DFT results

With DFT-r2SCAN, we obtain for HfZrCO (space group R3m, rhombohedral) a size of the O NMR quadrupolar coupling CQ of 0.589 MHz and a highest zero-field quadrupole resonance frequency of the O nuclei of 0.177 MHz.
Calculations on MgCdZn2Te4 (space group I-42m, tetragonal) with r²SCAN+rVV10 yield a pressure coefficient of the band gap dE_g/dP of 85.8 meV/GPa, a computed volumetric deformation potential of the energy gap of -3.93 eV, a computed direct-gap volume deformation potential aV of -3.93 eV and a modulus of hydrostatic compression of 45.8 GPa.